Bi2RuFeO6 (R3) was studied in DFT-LDA (remark: doubtful: it includes the strain energy of another functional's geometry), where its heat of formation equals -1.4 eV atom⁻¹. Within GGA-PBE, Mn2PBr (Cm) is found to have a heat of formation of -0.3 eV atom⁻¹.